DFT results

1. Na2PbVBr6 [R3]: r2SCAN+U+rVV10 enthalpy of formation -1.35 eV atom⁻¹
2. Na5InGe2 [P2_1/m, #11]: r²SCAN enthalpy of formation -0.17 eV atom⁻¹
3. CeAm2P3 [Immm, #71]: r2SCAN+rVV10 enthalpy of formation -1.50 eV atom⁻¹
4. Mg2Pd3Si [Cmmm]: r²SCAN enthalpy of formation -0.66 eV atom⁻¹
5. Rb2B2P2S9 [Pmn21]: r2SCAN+rVV10 enthalpy of formation -0.72 eV atom⁻¹
6. RbCuVTe3 [P2_1/m, #11]: r2SCAN+rVV10 enthalpy of formation -0.62 eV atom⁻¹
7. Mn3Ni4Ga [I4/mmm]: r²SCAN enthalpy of formation -0.32 eV atom⁻¹
8. Ca2Ir3Zn [R-3m]: r²SCAN enthalpy of formation -0.49 eV atom⁻¹
9. K3Nd2SbTe6 [C2/m, #12]: r2SCAN+rVV10 enthalpy of formation -1.31 eV atom⁻¹
10. YAuZn [Pnma, #62]: r²SCAN enthalpy of formation -0.75 eV atom⁻¹
11. La2MgIr4Ge3 [P-4m2]: r²SCAN enthalpy of formation -0.82 eV atom⁻¹
12. Ti2WP2 [P4/mbm, #127]: r²SCAN enthalpy of formation -0.92 eV atom⁻¹